Computed values

Formula; Space group; Theory; Modulus of elasticity in shear [GPa]; Tensile modulus [GPa]; Poisson ratio (ν); Crystal density [g cm⁻³]; Bulk modulus [GPa]; Universal anisotropic index
Tb2PtAl6Si4; R-3m; r2SCAN; 54.6; 137; 0.25; 5.16; 92.9; 0.24
TaGeSi; P4/nmm; r2SCAN; 121; 294; 0.21; 9.71; 169; 0.50
Sr3In4Ge2; C2/m; r2SCAN; 25.5; 63.3; 0.24; 5.61; 38.6; 0.98
Ca2Au3Sn2; R-3m; r2SCAN; 26.1; 69.1; 0.33; 9.42; 63.6; 0.44